DFT results

Crystal  Space group  Theory  Result
Cr2SiO4  Fddd  r2SCAN  formation energy -2.3 eV/atom
Cu4TiTe4  I-42m  r2SCAN+rVV10  crystal density 6.42 g/cm^3; decomposition energy ΔE$_{d}$ (compound minus competing phases) 16 meV atom⁻¹; E$_{coh}$ per atom 3.82 eV/atom